Computed values

Crystal	Space group	Theory	Remark	Result
Al1 Ba1 Li1 Te3	Cmcm	r2SCAN	-	formation energy -1.22 eV/atom
Co2 Mn1 Sc1 Si2	P2₁/m	r2SCAN	-	density 5.73 g/cm³; energy above competing phases 34 meV/atom; cohesive energy 4.94 eV/atom; states at Fermi level 0.17 per eV per atom
Nb6V3O11	P-3m1	r²SCAN+U	without LO-TO splitting	highest zone-center phonon frequency 652 cm-1
B6 Os1 Re1 Ru1	Pmn2₁	r2SCAN	-	formation energy -0.32 eV/atom